| compound | symmetry | case | functional | remark | result |
|---|---|---|---|---|---|
| Y4Si3 | I-43d | O_i[0], supercell size: 28 atoms | vdW-DF | doubtful: the average over energy may be far from the value at the Fermi level itself, and can even change the other way | density of electronic states g(E) within roughly 0.4 eV on either side of the Fermi level 0.384 states/eV per atom |
| TiTaIr2Co4 | Pmm2 | neutral Co-on-Ti antisite, 32-atom cell, from the pure elements | MACE-MPA-0 (machine-learned potential) | - | formation enthalpy 2.49 eV |